Simulation summary

According to HSE06, Ca3MgHfSi3O12 (Ia-3) has a calculated E$_{g}$ of 5.95 eV.